First-principles data

PBEsol predicts that a (010)-oriented Rb2AgNbS4 surface in No. 70 (slab thickness = 16.9 Å) has a surface energy σ of 0.23 J/m². PBEsol gives a (001)-oriented ScCu2Si surface in No. 63 (slab thickness = 9.5 Å) a surface energy σ of 1.94 J/m². PBEsol predicts that a (11-20)-oriented Mg4Ag3Sn surface in No. 166 (slab thickness = 9.5 Å) has a surface energy σ of 0.76 J/m². PET-OMat-S (machine-learned potential) gives a (010)-oriented NaHgSe surface in No. 12 (slab thickness = 10.7 Å) a surface energy σ of 0.17 J/m². HISS predicts that the (110) surface of ScHfAg in Pnma (8.5 Å film) (remark: doubtful: it includes the strain energy of another functional's geometry) has a surface energy σ of 1.59 J/m². r2SCAN predicts that a (100)-oriented In2GaPSb2 surface in No. 119 (slab thickness = 10.9 Å) has a surface energy σ of 0.52 J/m². HSE06 gives a (110)-oriented WCr surface in No. 221 (slab thickness = 10.6 Å) (remark: doubtful: it includes the strain energy of another functional's geometry) a surface energy σ of 3.89 J/m². PBEsol gives a (110)-oriented Zr5Rh4Cu surface in No. 123 (slab thickness = 7.0 Å) a surface energy σ of 1.69 J/m². SevenNet-l3i5 (machine-learned potential) gives a (110)-oriented NbRu2Fe surface in No. 123 (slab thickness = 8.8 Å) a surface energy σ of 1.85 J/m². PET-OMat-S (machine-learned potential) predicts that a (100)-oriented NdAuSb2 surface in No. 129 (slab thickness = 6.6 Å) has a surface energy σ of 0.67 J/m². PBEsol gives a (100)-oriented CaAg2GaS4 surface in No. 121 (slab thickness = 10.2 Å) a surface energy σ of 0.44 J/m². PBEsol gives a (100)-oriented Cs2SnCl2I2 surface in No. 139 (slab thickness = 8.3 Å) a surface energy σ of 0.16 J/m². PBEsol gives a (11-20)-oriented corundum-type dititanium trioxide surface in No. 167 (slab thickness = 10.1 Å) a surface energy σ of 1.44 J/m². PBEsol gives the (010) surface of Hf2Ti3Ge4 in P21/c (10.3 Å film) a surface energy σ of 2.31 J/m². BEEF-vdW predicts that the (110) surface of In3Se2S2 in C2/m (3.7 Å film) (remark: doubtful: it includes the strain energy of another functional's geometry) has a surface energy σ of 0.32 J/m². EAM (force field) gives a (100)-oriented TiTaW4 surface in No. 65 (slab thickness = 8.9 Å) a surface energy σ of 2.17 J/m². r2SCAN+SOC gives a (110)-oriented ordered InAs0.5Sb0.5 surface in No. 122 (slab thickness = 8.9 Å) (remark: doubtful: it includes the strain energy of another functional's geometry) a surface energy σ of 0.49 J/m². PET-OMat-S (machine-learned potential) gives the (100) surface of Au4In in I4/m (6.6 Å film) a surface energy σ of 0.71 J/m². PBEsol gives a (110)-oriented NiAu3 surface in No. 123 (slab thickness = 4.1 Å) a surface energy σ of 1.45 J/m². rMS-RPBEl predicts that a (100)-oriented LaPd2GaGe surface in No. 129 (slab thickness = 8.6 Å) (remark: doubtful: it includes the strain energy of another functional's geometry) has a surface energy σ of 1.13 J/m². PBEsol gives a (010)-oriented ordered Hf0.5Ti0.5Ni surface in No. 11 (slab thickness = 4.0 Å) a surface energy σ of 2.21 J/m². PBEsol+D3(BJ) predicts that a (100)-oriented In5GaSb6 surface in No. 5 (slab thickness = 20.5 Å) (remark: doubtful: it includes the strain energy of another functional's geometry) has a surface energy σ of 0.70 J/m². r2SCAN gives a (11-20)-oriented CsInBiH surface in No. 156 (slab thickness = 9.5 Å) a surface energy σ of 0.33 J/m². PBEsol gives a (100)-oriented MnFe3 surface in No. 139 (slab thickness = 6.9 Å) (remark: doubtful) a surface energy σ of 3.59 J/m². HSE06 predicts that a (11-20)-oriented B2PSb surface in No. 160 (slab thickness = 6.9 Å) (remark: doubtful: it includes the strain energy of another functional's geometry) has a surface energy σ of 1.26 J/m². PET-OMat-S (machine-learned potential) predicts that a (001)-oriented CoVO4 surface in No. 12 (slab thickness = 5.9 Å) has a surface energy σ of 0.44 J/m². SevenNet-0+D3(BJ) (machine-learned potential) predicts that a (11-20)-oriented LaAgSeTe surface in No. 166 (slab thickness = 7.1 Å) has a surface energy σ of 0.66 J/m². r2SCAN+SOC gives a (100)-oriented BaAu3Ge surface in No. 107 (slab thickness = 7.1 Å) (remark: doubtful: it includes the strain energy of another functional's geometry) a surface energy σ of 0.70 J/m². r2SCAN predicts that a (100)-oriented TiNbMoCo surface in No. 44 (slab thickness = 6.4 Å) (remark: doubtful: it includes the strain energy of another functional's geometry) has a surface energy σ of 2.49 J/m². PBEsol gives a (010)-oriented Mo2Co3Si4 surface in No. 44 (slab thickness = 17.3 Å) a surface energy σ of 2.51 J/m². HISS predicts that a (110)-oriented SrMg2CrN4 surface in No. 31 (slab thickness = 8.8 Å) (remark: doubtful: it includes the strain energy of another functional's geometry) has a surface energy σ of 1.08 J/m². HISS gives a (010)-oriented TiBi2 surface in No. 70 (slab thickness = 5.1 Å) (remark: doubtful: it includes the strain energy of another functional's geometry) a surface energy σ of 0.76 J/m².